Computed values

BaTeO2(SO4) (P21) by r²SCAN → ρ 4.56 g cm⁻³, ΔE vs. competing phases 67 meV per atom, crystal binding energy relative to isolated atoms 4.62 eV atom⁻¹
HfTa2O7 (Pnma) by r²SCAN+rVV10 → net spin moment 0.00 μB per atom
Ti2MnAl5 (P4/mmm) by GGA-PBEsol → ρ 4.04 g cm⁻³, ΔE vs. competing phases 6 meV per atom, DOS at EF 0.34 per eV per atom
Mg2Sc2Te5 (Cm) by r²SCAN+rVV10 → net spin moment 0.00 μB per atom
AlPO4 (I-4) by SCAN → calculated Eg^dir 6.46 eV
Cu2Cd3O5 (Immm) by r²SCAN+U → atomic volume 11.8 Å^3/atom
Mg4Si2O7(OH)2·H2O (Imm2) by r²SCAN+rVV10 → ρ 2.30 g cm⁻³, ΔE vs. competing phases 75 meV per atom, crystal binding energy relative to isolated atoms 5.19 eV atom⁻¹
SrMo2O7 (P1) by r²SCAN → ρ 4.52 g cm⁻³, ΔE vs. competing phases 31 meV per atom, crystal binding energy relative to isolated atoms 5.75 eV atom⁻¹, DOS at EF 0.06 per eV per atom